- a Ge dangling bond (backed by two O and one Ge) near the interface of GeO2 on Ge(001) (model 2), 1.1 Å into the amorphous GeO2 from interface 1, total charge 0, reaction: Ge• + HCl → Ge-Cl + H: DFT-r2SCAN (remark: one path at one site in one model; the released atom ends up bonded, not free; may include a change elsewhere in the stack; not checked against measurements) transition-state energy relative to the isolated neutral dangling bond and gas-phase HCl 0.43 eV